According to r2SCAN+rVV10, N(SiH3)3 on a clean Pd(111) surface (coverage 0.95 per nm², reacted: split into Si3NH6 (on Pd) and 3 × H (on Pd), 3 Si-H bonds opened) has a q_Bader(adsorbate), summed over its original atoms of 1.38 e and an adsorbate-induced work function change of -0.44 eV.